First-principles data

We ran r2SCAN on CdTe (F-43m) (in shear on (110) along [1-10], other stresses relaxed) (remark: past the first instability in r2SCAN) and found that its shortest interatomic distance d(Cd–Te) at the highest stress for pairs that were neighbours before straining is 2.91 Å and its largest separation of initially neighbouring cadmium and tellurium atoms at the highest stress reached is 2.95 Å.
When the reaction AlCl3 → AlCl2* + Cl* (dissociative adsorption) on unpassivated Pt(111) surface (1.07 nm² supercell) is calculated with rev-vdW-DF2//r²SCAN+rVV10 (remark: not checked against measurements; its electronic state is in doubt), the ΔE_ads before reaction (negative if bound) is -1.75 eV, the reaction energy from separated reactants to product is -1.53 eV and the energy of the product at the best site found, relative to the separated reactants is -1.68 eV.
When the transition state for the gas-phase protolysis reaction Ta(CH3O)Cl4 + CH3OH → Ta(CH3O)2Cl3 + HCl (singlet PES) is calculated with ωB97X-D3(BJ), the magnitude of ν_imag is 387 cm^-1 and the q_Hirshfeld (first reactant fragment) is -0.02 e.
When gaseous SbMe2(NEt2) (name: (diethylamido)dimethylantimony) is calculated with binary-encounter-Bethe (BEB) theory on G0W0 levels//ωB97X-D3(BJ) (remark: not checked against measurements), the total cross section for ionization by electron impact at 8 eV is 0.0127 Å², the total cross section for ionization by electron impact at 10 eV is 0.722 Å², the total cross section for ionization by electron impact at 12 eV is 1.83 Å², the total cross section for ionization by electron impact at 15 eV is 4.61 Å², the total cross section for ionization by electron impact at 20 eV is 10.7 Å² and the total cross section for ionization by electron impact at 30 eV is 19.0 Å².
We ran r²SCAN with semicore states on the 102 O atoms in amorphous 2:3:1 indium-gallium-zinc oxide (non-defective cell, melt-quench realization 3) (remark: such values missed their lab check; a learned potential made the glass) and found that its mean absolute ¹⁷O quadrupolar coupling constant C_Q over all sites is 3.93 MHz, its ¹⁷O QCC C_Q (mean magnitude over the 62 oxygen atoms coordinated to 3 metal centers) is 4.79 MHz and its ¹⁷O QCC C_Q (mean magnitude over the 39 oxygen atoms coordinated to 4 metal centers) is 2.60 MHz.
We ran r2SCAN on Pt replacing Zn (Pt_Zn) in Zn4SeS3 (P-43m, #215) (atomically ordered alloy) (remark: the spin is unsure) and found that its number of unpaired electrons in the 0 charge state is 2, its number of unpaired electrons in the -1 charge state is 1, its number of unpaired electrons in the -2 charge state is 0.0, its m_loc(Pt), q = 0, PAW-sphere projection is 0.95 μB and its m_loc(Pt), q = -1, PAW-sphere projection is 0.50 μB.
When oxygen interstitial close to the amorphous ZrO2/amorphous Al2O3 interface (a-ZrO2, 5.3 Å from interface 1, bonding 1 O + 2 Zr (charge +2) / 3 Zr (charge -2)) is calculated with TASK (remark: one site in one model; a metastable level in HSE06; the glass itself may hold the carrier; not converged with the cell's size; its depth differs with its charge; the same calculation in HSE06 missed its lab check), the -1/-2 trap level above the valence band edge of amorphous ZrO2 is 0.21 eV.
When an O atom (bonded to 4 In at 2.15 to 2.44 Å) in a-InGaO (In:Ga = 3:1) (non-defective cell, melt-quench realization 8) is calculated with r²SCAN with semicore states (remark: such values missed their lab check; a learned potential made the glass; the sign means little, as η is near 1), the ¹⁷O quadrupolar coupling constant C_Q is 2.60 MHz.
We ran r2SCAN on hydrogen interstitial (H_i) in amorphous In-Al oxide with In:Al = 2:1 (q = -1, H attached to an O that binds In at 2.14 Å, 2.21 Å and 2.38 Å, with the second-nearest O 1.75 Å from H) (remark: a learned potential made the glass; this method's wavenumbers just missed their lab check) and found that its O-H stretching frequency in the harmonic approximation is 3232 cm^-1, its r(O–H) is 0.989 Å and its Bader charge on H is 0.62 e.
When Zn diffusion along the (10-12)[1-210] symmetric tilt grain boundary in hcp Ru is calculated with PBEsol (remark: the same calculation in r2SCAN missed its lab check; may depend on the cell's width), the activation energy for migration of the Zn interstitial or interstitialcy along [1-210] is 0.70 eV and the activation energy for migration of the Zn interstitial or interstitialcy along [10-1-1] is 1.70 eV.
When InAlP2 (P-4m2) with Zn on 6.25% of the Al sites (6.8×10²⁰ cm⁻³) (ordered alloy, periodic array of neutral dopants, at the undoped r2SCAN lattice, no spin-orbit coupling) is calculated with TASK on r²SCAN geometries (remark: not checked against measurements), the shift of the valence band maximum on doping, referenced to the host atomic cores is 0.090 eV, the retained spectral weight at the valence band maximum (VBM) is 96 %, the fraction of the valence band edge state on zinc is 1.7 %, the change in CBM energy due to doping, with the host atom cores as reference is 0.070 eV, the Bloch character retained by the conduction band edge is 99 % and the Zn character at the bottom of the conduction band is 0.8 %.
When a Ga atom (bonded to 4 O at 1.80 to 1.91 Å) in glassy Ga2O3 (non-defective cell, melt-quench realization 6) is calculated with LAK on r²SCAN geometries (remark: such values missed their lab check; a learned potential made the glass), the ⁷¹Ga quadrupole coupling C_Q (eQV_zz/h) is -17.9 MHz.
When the aqueous equilibrium [Au(C2H3N3)(H2O)3]³⁺ ⇌ [Au(C2H3N3)(OH)(H2O)2]²⁺ + H⁺ (ligand, in any protonation state: 1,2,4-triazole) is calculated with PBE0-D3(BJ)/SMD//B3LYP-D4 with 12 explicit outer waters (remark: the same calculation in ωB97M-V/SMD missed its lab check; the method's mean absolute error on like measurements is 2.2 log units), the acid dissociation constant (pKa) at 25 °C is -2.6.
When an ordered monolayer of the phosphonic acid C8H19O3P (R-PO(OH)2 → RPO3H* + ½ H2, R = octyl) on clean Nb(110) single-crystal surface (surface density 3.72 molecules per nm², 2 in each cell) is calculated with rev-vdW-DF2 (remark: not checked against measurements), the average reaction energy per adsorbate (uncoated surface and gas as reference, negative = favourable) is -3.70 eV, the monolayer formation energy per unit area from the uncoated surface and the gas (negative if favourable) is -13.8 eV/nm² and the work function of the surface without the monolayer is 4.69 eV.
We ran r²SCAN+rVV10 on the band of the Al-C stretch of CH3 bonded to Al and Hf (mixed with the Al-O stretch of OH bonded to Al and Hf; one mode per cell) at the reacting site after the step O-H* + AlMe3 → O-AlMe2* + CH4 on hydroxylated m-HfO2(-111) with 2.3 terminal and 2.3 bridging OH groups per nm² (1.3 nm² surface cell) (remark: such values missed their lab check in r2SCAN+rVV10; the product may have lower forms) and found that its harm. freq. is 531 cm^-1.
When AlClI* → AlI* + Cl* on θ-CuAl2(101) (Al/Cu-terminated) is calculated with rev-vdW-DF2 (remark: the surface itself rearranges), the Al-Cl bond length in the transition state (breaking bond) is 2.89 Å, the ν‡ (magnitude of the imaginary frequency, fixed slab) is 51 cm^-1, the net QTAIM charge on the adsorbate in the transition state is -0.44 e and the ΔE_ZPE‡ for the forward reaction is -0.01 eV.